| Formula | Space group | Functional | Total magnetic moment per atom [μB per atom] |
|---|---|---|---|
| Zn2SnSiN4 | Pmn21 | DFT (r2SCAN) | 0.00 |